Calculated properties

Q: What does rev-vdW-DF2//r²SCAN+rVV10 give for the removal of one surface atom as Cu(g) on S-adsorbed Cu(110) (θ = 1.4 S/nm², initially adsorbate-free surface) (in-plane supercell area: 0.72 nm2) (remark: not checked against measurements; an upper bound)?
A: The lowest-energy removal cost among the sites examined, any ligands taken off the surface is 3.90 eV.